Computed values

| compound | case | functional | remark | core-level I 3d5/2 binding energy (from the Fermi level, calibrated to one measured line) [eV] |
|---|---|---|---|---|
| uncovered (110) face of molybdenum | I atom (bonded to H, and to 2 Mo of the surface) of intact adsorbed HI, coverage 0.89 × 10¹⁴ cm⁻² | RPBE ΔSCF on r2SCAN+rVV10 geometries | its lab check passed, but had no case like this; at best metastable, as a reacted form is lower | 620.95 |